Simulation summary

Q: What does HSE06 give for interstitial H near the interface of HfO2/SiO2 on Si(110) (1.7 Å into the amorphous HfO2 from interface 3, the second interface of SiO2 with HfO2, bonded to 1 O at charge +1, bonded to 2 Hf at charge -1) (remark: one site in one model; one charge is only metastable; this method missed its lab check; includes rebonding)?
A: The 1D configuration coordinate offset ΔQ, charge states 0/-1 is 7.6 amu^½ Å.